First-principles data

monoclinic CdMg4S5 (C2/m), chlorine substituting for sulfur | a hydrogen-like model (on r2SCAN+rVV10's band mass) (remark: a hydrogen-like estimate) | EC − ED for Cl (HSE06) 0.02 eV | deepest defect energy level above the VBM or below the CBM, whichever is closer (DFT-HSE06) 0.02 eV
trigonal Lu2S2Se (P3121), chlorine substituting for sulfur | the study of a defect in HSE06 (in r2SCAN+rVV10's lattice) | EC − ED for Cl (HSE06) 0.12 eV | deepest defect energy level above the VBM or below the CBM, whichever is closer (DFT-HSE06) 0.12 eV